{"compound": "orthorhombic Mg₁₄NiCu", "space_group": "Amm2", "method": "r2SCAN meta-GGA", "field gradient Vzz (Cu) [×10²¹ V/m²]": -1.19, "field gradient's asymmetry (Cu)": 0.73, "quadrupole coupling size (Cu) [MHz]": 6.31, "highest NQR line (Cu) [MHz]": 3.42}
{"compound": "orthorhombic Ga₂SnSe₄", "space_group": "Cccm", "method": "r2SCAN+rVV10", "field gradient Vzz (Ga) [×10²¹ V/m²]": -2.13, "field gradient's asymmetry (Ga)": 0.62, "quadrupole coupling size (Ga) [MHz]": 8.82, "highest NQR line (Ga) [MHz]": 4.68, "field gradient Vzz (Sn) [×10²¹ V/m²]": 3.19, "field gradient's asymmetry (Sn)": 0.90}
{"compound": "MnPd4Bi", "space_group": "C2/m", "method": "r2SCAN meta-GGA", "field gradient Vzz (Mn) [×10²¹ V/m²]": 2.30, "field gradient's asymmetry (Mn)": 0.20, "quadrupole coupling size (Mn) [MHz]": 18.4, "highest NQR line (Mn) [MHz]": 5.46, "field gradient Vzz (Bi) [×10²¹ V/m²]": 4.26, "field gradient's asymmetry (Bi)": 0.95}
{"compound": "rhombohedral PdPt₂Cu", "space_group": "R3̄m", "method": "r2SCAN meta-GGA", "field gradient Vzz (Pd) [×10²¹ V/m²]": -1.43, "field gradient's asymmetry (Pd)": 0.00, "quadrupole coupling size (Pd) [MHz]": 22.9, "highest NQR line (Pd) [MHz]": 6.86, "field gradient Vzz (Cu) [×10²¹ V/m²]": -2.20, "field gradient's asymmetry (Cu)": 0.00}
{"compound": "orthorhombic CaZn₄", "space_group": "Cmcm", "method": "r2SCAN meta-GGA", "field gradient Vzz (Ca) [×10²¹ V/m²]": -0.77, "field gradient's asymmetry (Ca)": 0.11, "quadrupole coupling size (Ca) [MHz]": 0.758, "highest NQR line (Ca) [MHz]": 0.162}
{"compound": "Cs2Ge4O7", "space_group": "P-3m1", "method": "r2SCAN meta-GGA", "field gradient Vzz (Cs) [×10²¹ V/m²]": 3.26, "field gradient's asymmetry (Cs)": 0.00, "quadrupole coupling size (Cs) [MHz]": 0.270, "highest NQR line (Cs) [MHz]": 0.058}
{"compound": "rhombohedral CoAuSe₂", "space_group": "R3̄m", "method": "r2SCAN meta-GGA", "field gradient Vzz (Co) [×10²¹ V/m²]": 4.25, "field gradient's asymmetry (Co)": 0.00, "quadrupole coupling size (Co) [MHz]": 43.2, "highest NQR line (Co) [MHz]": 9.26, "field gradient Vzz (Se) [×10²¹ V/m²]": 10.0, "field gradient's asymmetry (Se)": 0.00}
{"compound": "orthorhombic Y₅PdIn₂", "space_group": "Pbam", "method": "r2SCAN meta-GGA", "field gradient Vzz (Pd) [×10²¹ V/m²]": -9.49, "field gradient's asymmetry (Pd)": 0.49, "quadrupole coupling size (Pd) [MHz]": 152, "highest NQR line (Pd) [MHz]": 43.6, "field gradient Vzz (In) [×10²¹ V/m²]": 10.8, "field gradient's asymmetry (In)": 0.16}
{"compound": "orthorhombic Ba₂NiH₆", "space_group": "Cmce", "method": "r2SCAN meta-GGA", "field gradient Vzz (Ba) [×10²¹ V/m²]": -0.35, "field gradient's asymmetry (Ba)": 0.34, "quadrupole coupling size (Ba) [MHz]": 1.98, "highest NQR line (Ba) [MHz]": 1.01, "field gradient Vzz (Ni) [×10²¹ V/m²]": 1.86, "field gradient's asymmetry (Ni)": 0.50}
{"compound": "K2Hg3Ge2Se8", "space_group": "Aea2", "method": "r2SCAN+rVV10", "field gradient Vzz (K) [×10²¹ V/m²]": -0.48, "field gradient's asymmetry (K)": 0.57, "quadrupole coupling size (K) [MHz]": 0.693, "highest NQR line (K) [MHz]": 0.365, "field gradient Vzz (Ge) [×10²¹ V/m²]": 3.11, "field gradient's asymmetry (Ge)": 0.97}
{"compound": "tetragonal Y₄AgZn₃", "space_group": "P4/mmm", "method": "r2SCAN meta-GGA", "field gradient Vzz (Ag) [×10²¹ V/m²]": -1.60, "field gradient's asymmetry (Ag)": 0.00}
{"compound": "orthorhombic AuSb₂", "space_group": "Pnnm", "method": "r2SCAN+rVV10", "field gradient Vzz (Sb) [×10²¹ V/m²]": 4.90, "field gradient's asymmetry (Sb)": 0.92, "quadrupole coupling size (Sb) [MHz]": 64.3, "highest NQR line (Sb) [MHz]": 17.2}
{"compound": "trigonal Cs₃Na₂PuCl₉", "space_group": "P3̄m1", "method": "r2SCAN+U", "field gradient Vzz (Na) [×10²¹ V/m²]": 0.31, "field gradient's asymmetry (Na)": 0.00, "quadrupole coupling size (Na) [MHz]": 0.787, "highest NQR line (Na) [MHz]": 0.393}
{"compound": "TeSO4", "space_group": "C2/c", "method": "r2SCAN+rVV10", "field gradient Vzz (Te) [×10²¹ V/m²]": -51.1, "field gradient's asymmetry (Te)": 0.38, "field gradient Vzz (S) [×10²¹ V/m²]": -17.9, "field gradient's asymmetry (S)": 0.70, "quadrupole coupling size (S) [MHz]": 30.0, "highest NQR line (S) [MHz]": 16.2}
{"compound": "orthorhombic SrRh₂Ga₃", "space_group": "Cmcm", "method": "r2SCAN meta-GGA", "field gradient Vzz (Sr) [×10²¹ V/m²]": -4.73, "field gradient's asymmetry (Sr)": 0.90, "quadrupole coupling size (Sr) [MHz]": 34.9, "highest NQR line (Sr) [MHz]": 5.42, "field gradient Vzz (Rh) [×10²¹ V/m²]": -6.97, "field gradient's asymmetry (Rh)": 0.29}
{"compound": "hexagonal Hf₃PdAl₃Si₂", "space_group": "P6̄2m", "method": "r2SCAN meta-GGA", "field gradient Vzz (Hf) [×10²¹ V/m²]": -6.60, "field gradient's asymmetry (Hf)": 0.12, "quadrupole coupling size (Hf) [MHz]": 538, "highest NQR line (Hf) [MHz]": 115, "field gradient Vzz (Pd) [×10²¹ V/m²]": -2.32, "field gradient's asymmetry (Pd)": 0.00}
{"compound": "monoclinic KInHfTe₃", "space_group": "P2₁/m", "method": "r2SCAN+rVV10", "field gradient Vzz (K) [×10²¹ V/m²]": -1.50, "field gradient's asymmetry (K)": 0.06, "quadrupole coupling size (K) [MHz]": 2.19, "highest NQR line (K) [MHz]": 1.10, "field gradient Vzz (In) [×10²¹ V/m²]": -3.53, "field gradient's asymmetry (In)": 0.22}
{"compound": "rhombohedral ordered Hg₀.₅Zn₀.₅S", "space_group": "R3m", "method": "r2SCAN meta-GGA", "field gradient Vzz (Zn) [×10²¹ V/m²]": -0.98, "field gradient's asymmetry (Zn)": 0.00, "quadrupole coupling size (Zn) [MHz]": 2.90, "highest NQR line (Zn) [MHz]": 0.869}
{"compound": "monoclinic FeCo₂", "space_group": "P2/m", "method": "r2SCAN meta-GGA", "field gradient Vzz (Fe) [×10²¹ V/m²]": 1.57, "field gradient's asymmetry (Fe)": 0.61}
{"compound": "Ta4CoRh", "space_group": "P4/mcc", "method": "r2SCAN meta-GGA", "field gradient Vzz (Ta) [×10²¹ V/m²]": 11.7, "field gradient's asymmetry (Ta)": 0.30, "quadrupole coupling size (Ta) [MHz]": 896, "highest NQR line (Ta) [MHz]": 190, "field gradient Vzz (Co) [×10²¹ V/m²]": 2.51, "field gradient's asymmetry (Co)": 0.00}
{"compound": "orthorhombic Ca₂RhIrZn", "space_group": "Imm2", "method": "r2SCAN meta-GGA", "field gradient Vzz (Zn) [×10²¹ V/m²]": 9.37, "field gradient's asymmetry (Zn)": 0.67, "quadrupole coupling size (Zn) [MHz]": 27.6, "highest NQR line (Zn) [MHz]": 7.73}
{"compound": "tetragonal Ni₁₅Cu₄Zn", "space_group": "P4/mmm", "method": "r2SCAN meta-GGA", "field gradient Vzz (Zn) [×10²¹ V/m²]": -0.12, "field gradient's asymmetry (Zn)": 0.00, "quadrupole coupling size (Zn) [MHz]": 0.365, "highest NQR line (Zn) [MHz]": 0.110}
{"compound": "orthorhombic FrAuSn₂", "space_group": "Cmcm", "method": "r2SCAN meta-GGA", "field gradient Vzz (Fr) [×10²¹ V/m²]": -15.0, "field gradient's asymmetry (Fr)": 0.46, "field gradient Vzz (Sn) [×10²¹ V/m²]": -5.81, "field gradient's asymmetry (Sn)": 0.05}
{"compound": "tetragonal Ac₂AuO₂", "space_group": "I4/mmm", "method": "r2SCAN meta-GGA", "field gradient Vzz (Ac) [×10²¹ V/m²]": 6.91, "field gradient's asymmetry (Ac)": 0.00, "field gradient Vzz (O) [×10²¹ V/m²]": 0.62, "field gradient's asymmetry (O)": 0.00, "quadrupole coupling size (O) [MHz]": 0.381, "highest NQR line (O) [MHz]": 0.114}